DFT results

crystal  space group  functional  formation energy [eV per atom]
Ru2Ir3Sb5Te5  Pc  r2SCAN+rVV10  -0.42
Li₄Zn₃S₅  I-4m2  r2SCAN  -1.20